compound & system & method & remark & min E_seg vs. substitutional solute in bulk Cu (E_seg < 0: segregation favored) [eV] \\
\hline
Mo at the Σ9 (221)[1-10] symmetric tilt grain boundary in fcc Cu & one solute atom per 0.77 nm² & RPBE & the same calculation in r2SCAN missed its lab check & -0.08 \\